First-principles data

Calculations on PbGe₃STe₂Se (Pm, #6) with rev-vdW-DF2 (remark: doubtful) yield an angle β between the conventional lattice vectors a and c of 90.76 degrees.